r²SCAN on r²SCAN+rVV10 geometries gives intact adsorbed Hf(NMe2)4 on pristine ruthenium (0001) substrate (coverage 0.99 per nm²) a work function with the adsorbate present of 3.18 eV.